DFT results

[r2SCAN ΔSCF on r2SCAN+rVV10 geometries] clean C54 TiSi2(001) surface, Si atom (bonded to 4 F, and to Si of the surface) of intact adsorbed SiF4, coverage 0.64 per nm² (remark: not checked against measurements; the thin slab distorts; the surface is metastable, as it has a lower form; a bond of the surface opens): core-level Si 2p3/2 binding-energy shift (relative to Si bonded to 4 F in gaseous SiF4, after adding the adsorbate-free surface's work function) = -5.25 eV, initial-state part of the Si 2p3/2 shift (relative to Si bonded to 4 F in gaseous SiF4, after adding the adsorbate-free surface's work function) = -1.34 eV, final-state (screening) part of the Si 2p3/2 shift (relative to Si bonded to 4 F in gaseous SiF4, after adding the adsorbate-free surface's work function) = -3.91 eV
[harmonic transition-state theory on r2SCAN+rVV10//rev-vdW-DF2] Al(CH3)Cl2* dissociation into AlCl2* and CH3* on Co(0001) (remark: the same calculation in rev-vdW-DF2 missed its lab check on barriers; no saddle, as the path falls straight to the products; a reactant or product has no intact minimum): log10 of the backward rate constant in s⁻¹ (300 °C, per site at unit coverages) = 8.7
[PBE0-D3(BJ)] gas-phase reaction Sn(NMe2)2(OiPr)2 → Sn(NMe2)(OiPr)2 + NMe2 (remark: not checked against measurements): bond dissociation enthalpy at 298 K = 218.8 kJ/mol, reaction entropy at 298 K and 1 bar = 216 J/(mol K)
[r2SCAN on r2SCAN+rVV10 geometries] the 180° domain wall on (10-10) in wurtzite Al0.926Mg0.037Zr0.037N, the zigzag inversion boundary IDB*, one random arrangement of 216 sites (remark: not checked against measurements): wall energy = 218 mJ/m², mean barrier for the wall to move one step, held flat = 478 mJ/m²
[HSE06 on r2SCAN geometries] amorphous In-Ga-Zn oxide (In:Ga:Zn = 2:1:2), O atom (bonded to 1 In, 1 Ga and 2 Zn; 3.69 Å from the defect) at interstitial H (charge +1; as a hydroxyl; nearest metals In at 2.5 Å, In at 2.7 Å, In at 2.8 Å, Zn at 2.8 Å and In at 2.9 Å) (remark: such values missed their lab check; a learned potential made the glass; includes a lasting rearrangement of the glass): quadrupole coupling C_Q of ¹⁷O = -4.03 MHz
[r2SCAN meta-GGA] amorphous multicomponent oxide with In, Ga and Zn cations in a mole ratio of 4:2:3, O atom (bonded to 3 In and 1 Ga; 2.93 Å from the defect) at an O vacancy holding one H (charge +1; as H on metal; the missing O was bonded to 2 In and 1 Ga; nearest metals Ga at 1.6 Å, In at 2.1 Å, In at 2.9 Å, In at 3.1 Å and Ga at 3.2 Å) (remark: such values missed their lab check; a learned potential made the glass): quadrupole coupling C_Q of ¹⁷O = -2.85 MHz, field-gradient asymmetry η = 0.61
[r2SCAN+rVV10//rev-vdW-DF2] the reaction CH3C(O)2N* → CH3C(O)O* + N* on Cu(111) (remark: not checked against measurements): reaction energy (each species adsorbed separately) = -0.82 eV
[transition-state theory on ωB97M-V//r2SCAN+rVV10] amorphous SiO2 surface bearing 4.1 OH groups per nm², reaction O-H* + Mo(cht)(CO)3 → O-Mo(CO)3(cht·H)* (Mo(cht)(CO)3 = tricarbonyl(cycloheptatriene)molybdenum) at a full inhibitor layer of butylphosphonic acid (bound by BuPO3H2 + OH* → PC4H10O3* + H2O; 3.4 per nm²), 1.45 nm² cell, gas at 10 Pa (remark: not checked against measurements; an unconfirmed saddle; one patch of a glass that a learned potential made; the slab has a lower form; with estimated vibrations): log10 of the rate constant of the reaction from the adsorbed state in s⁻¹ (250 °C) = -15.1
[HSE06 on r2SCAN geometries] amorphous InGaZnO4 of low density (5.24 g/cm³), In atom (bonded to 6 O; 2.91 Å from the defect) at interstitial H (charge +1; as a hydroxyl; nearest metals Ga at 2.4 Å, Zn at 2.5 Å, In at 2.9 Å, Zn at 2.9 Å and Zn at 3.0 Å) (remark: such values missed their lab check, which had only other elements; a learned potential made the glass; includes a lasting rearrangement of the glass; the sign means little, as η is near 1): quadrupole coupling C_Q of ¹¹⁵In = 235 MHz
[r2SCAN ΔSCF on r2SCAN+rVV10 geometries] RuAl(110) (clean surface), C atom (in CO; bonded to O, and to 2 Ru and Al of the surface) of reacted Cr(CO)6 (split into C5CrO5 (on Al and Ru) and CO (on Al and Ru)), coverage 1.00 per nm² (remark: its lab check passed, but had no case like this; other products may be lower): core-level C 1s binding energy (from the Fermi level, calibrated to one measured line) = 285.46 eV
[HSE06 hybrid DFT] HfZrO4 in Pc, vacancy of O next to a vacancy of O, an ordered alloy, in its lowest form at each charge (remark: the supercell may bias an open shell's anisotropy; its two charges lie on unlike sites or axes; a charge isn't stable at this strain; not checked against measurements): transition level above the valence band top at +2% biaxial strain in the (001) plane (+2/+1) = 3.905 eV
[binary-encounter-Bethe (BEB) theory on Hartree-Fock orbitals with an ωB97M-V threshold] gaseous Co(CO)2(NO)(OH2), name: aquadicarbonyl(nitrosyl)cobalt (remark: not checked against measurements; its ionization threshold is unsure; Hartree-Fock's electronic state may differ from DFT's; spin-contaminated): electron-impact ionization rate coefficient (Maxwellian electrons, kT = 2 eV) = 3e-16 m³/s, electron-impact ionization rate coefficient (Maxwellian electrons, kT = 3 eV) = 1.9e-15 m³/s, electron-impact ionization rate coefficient (Maxwellian electrons, kT = 5 eV) = 1.1e-14 m³/s, electron-impact ionization rate coefficient (Maxwellian electrons, kT = 10 eV) = 6.4e-14 m³/s
[PBE0-D3(BJ)//ωB97X-D3(BJ)] HfCl(OH)2⁺ + OH⁻ channel in the electron-impact ion-pair dissociation of gas-phase HfCl(OH)3 (remark: not checked against measurements): thermochemical threshold energy at 0 K = 10.83 eV
[r2SCAN+rVV10] wurtzite Al0.67Sc0.33N with La on 8.33% of the cation sites, stress-free, one quasi-random Al28Sc16La4N48 cell: volume per cation site = 24.47 Å³, c/a ratio = 1.531, mean internal parameter u = 0.3964
[rev-vdW-DF2] CN_ads on iridium (111): shortest bond from adsorbate C to surface Ir = 1.95 Å, shortest bond from adsorbate N to surface Ir = 2.34 Å, C-N bond length within the adsorbate = 1.21 Å
[r2SCAN meta-GGA] two-terminal structure with hcp Ru(0001) leads joined by a B1-phase TiN(001) film of 2 atomic planes, listed from the bottom up, matched at 16:11:16 surface cells, strained by up to 2.1%, each crystal's close-packed rows turned from the last one's by 4° then 4° (remark: this method missed its lab check; an idealized interface): work of adhesion (between the TiN and the upper Ru) = 2.02 J/m²